Calculated properties

Q: What does DFT-PBEsol give for Pb2SnHgS4 (P2/m)?
A: The volume is 23.8 Å3/atom.

Q: What does DFT-PBEsol give for cubic MnKCl3 (under an applied pressure of 1 GPa)?
A: The harmonic mean of the directional hole effective masses is 0.958 m₀ and the highest spin moment of any atom is 4.239 μB.
Experimentally, MnKCl3 (β, Pnma) at ambient pressure has an ordered moment of 3.78 μB (for Mn, spiral magnetic structure).

Task: estimate the DFT-HSE06 result for AlFe4Si3 (P4/mmm).
Answer: calculated VBM–CBM gap 0.00 eV

Q: What does DFT-r2SCAN give for HfTaAl (P63/mmc)?
A: The bulk modulus is 151 GPa.

Task: estimate the WC result for L12 AlFe3.
Answer: near-Fermi-level density of states (DOS, window half-width ≈ 0.2 eV) 0.667 states/eV per atom, avg. Fermi velocity vF 2.682 10⁵ m/s, degree of spin polarisation around EF -5.30 % and highest spin moment of any atom 2.255 μB
As measured, AlFe3 (ordered bcc, Fm-3m) has an ordered moment of 2.14 μB (for Fe, Fe site with eight Fe neighbours).

Q: What does HSE06+D3(BJ) give for Pd3SeS5 (R3) (under biaxial strain of +1% in the (0001) plane)?
A: The near-Fermi-level density of states (DOS, window half-width ≈ 0.2 eV) is 0.205 states/eV per atom.

Task: estimate the DFT-PBEsol result for In3Al5As3Sb5 (R3m).
Answer: elastic modulus C44 23.85 GPa, isotropic Poisson ratio (VRH) 0.290, empirical Vickers hardness estimate 3.939 GPa, longitudinal wave speed cL in a polycrystal 4.309 km s⁻¹, speed of sound (shear waves, polycrystal) 2.344 km s⁻¹ and Debye temperature from elastic constants 254.3 K

Task: estimate the r2SCAN+D3(BJ) result for Au2PdF5 (C2/m).
Answer: volume 15.2 Å3/atom